DFT results

According to r2SCAN meta-GGA, the orthorhombic In4 Li2 Nd3(140) surface (Amm2, #38) has a surface energy of 1.00 J/m2.

At the r2SCAN+rVV10 level, the tetragonal Be1 I4 Li2(101) surface (I-42m, #121) shows a surface energy of 0.19 J/m2.

At the r2SCAN meta-GGA level, the (110) surface of Be2GeSiP4 (I-4) shows a surface energy of 1.17 J/m2.

According to r2SCAN meta-GGA, the orthorhombic Au3 In3 Nd1(120) surface (Pmmn, #59) has a surface energy of 0.80 J/m2.

At the r2SCAN+D4 level, the monoclinic Br2 C12 F8 N2(10-2) surface (P2_1/c, #14) shows a surface energy of 0.16 J/m2.

At the r2SCAN meta-GGA level, the orthorhombic Mo1 Ru2(001) surface (Cmcm, #63) shows a surface energy of 2.45 J/m2.

At the r2SCAN+rVV10 level, the monoclinic C7H4OClF(011) surface (P2_1/c, #14) shows a surface energy of 0.13 J/m2.

According to DFT (PBEsol), the (11-1) surface of ZrNb2C2 (C2/c) has a surface energy of 2.39 J/m2.

According to r2SCAN meta-GGA, the hexagonal Ag1 As1 Ca1(11-21) surface (P-62m, #189) has a surface energy of 0.83 J/m2.

According to r2SCAN meta-GGA, the trigonal Al2 Co1 F9(10-10) surface (P-3m1, #164) (remark: may be polar) has a surface energy of 1.30 J/m2.

At the r2SCAN meta-GGA level, the tetragonal Ce1 Ge2 Pd1 Pt1(101) surface (P4/nmm, #129) shows a surface energy of 1.25 J/m2.

According to r2SCAN meta-GGA, the orthorhombic Cr1 Mn1 Ti1(101) surface (Amm2, #38) has a surface energy of 2.40 J/m2.

At the r2SCAN meta-GGA level, the tetragonal Cu1 In3 Sb2 Te2(001) surface (P-4m2, #115) shows a surface energy of 0.25 J/m2.

At the r2SCAN meta-GGA level, the orthorhombic Nd1 Ni1 O3(001) surface (Pnma, #62) shows a surface energy of 1.52 J/m2.

At the r2SCAN meta-GGA level, the orthorhombic Co1 Ge8 Lu4(001) surface (Pmm2, #25) (spin-paired calculation) shows a surface energy of 1.24 J/m2.

At the r2SCAN meta-GGA level, the Rh2O3(II)-type aluminum oxide(201) surface shows a surface energy of 1.70 J/m2. Experiment gives Al2O3 (phase not stated) a mean surface energy of 0.905 J/m² (polycrystal).

According to r2SCAN+rVV10, the elpasolite cesium sodium yttrium fluoride(111) surface (Fm-3m, #225) has a surface energy of 0.52 J/m2.

According to r2SCAN meta-GGA, the B2 titanium aluminide(110) surface has a surface energy of 1.67 J/m2.

According to r2SCAN+D4, the (10-2) surface of C6F8 (P21/c) has a surface energy of 0.08 J/m2.

At the r2SCAN meta-GGA level, the tetragonal Nd1 Th8(301) surface (I4/mmm, #139) shows a surface energy of 1.04 J/m2.

According to r2SCAN+rVV10, the huntite CaMg3(CO3)4(10-11) surface has a surface energy of 0.74 J/m2.

According to r2SCAN meta-GGA, the (31-1) surface of Zn2Sn2Sb3N (C2) has a surface energy of 0.43 J/m2.

At the r2SCAN meta-GGA level, the cubic Hf1 Zn3(111) surface (Pm-3m, #221) shows a surface energy of 1.59 J/m2.

At the r2SCAN+rVV10 level, the (110) surface of PdSe2I6 (P-1) shows a surface energy of 0.22 J/m2.

According to r2SCAN meta-GGA, the monoclinic Al4 W1(010) surface (Cm, #8) has a surface energy of 1.61 J/m2.

At the r2SCAN meta-GGA level, the triclinic Al12 Fe7(100) surface (P-1, #2) shows a surface energy of 1.68 J/m2.

According to r2SCAN+rVV10, the cubic Pb3 Sn1 Te4(110) surface (Pm-3m, #221) has a surface energy of 0.41 J/m2.

At the r2SCAN meta-GGA level, the monoclinic Ba8 O17 Sb4(11-1) surface (Cm, #8) shows a surface energy of 0.56 J/m2.

According to r2SCAN meta-GGA, the tetragonal Ni3 Ti7(111) surface (P4/mmm, #123) (spin-paired calculation) has a surface energy of 2.10 J/m2.

According to r2SCAN+rVV10, the tetragonal Se4 Te1 Zn5(130) surface (I-4, #82) has a surface energy of 0.67 J/m2.

At the r2SCAN meta-GGA level, the (001) surface of Ca3Al2P4 (C2/c) shows a surface energy of 0.80 J/m2.

At the r2SCAN+rVV10 level, the rhombohedral Cd1 Ga1 Sb1 Te1(10-14) surface (R3m, #160) shows a surface energy of 0.62 J/m2.